r2SCAN+D3(BJ) predicts that CaMg2NP in P4/mmm has a theoretical direct gap E_g,dir of 0.750 eV.

DFT-PBEsol gives Mg3ZnSi2O8 in Cm a theoretical direct gap E_g,dir of 3.756 eV.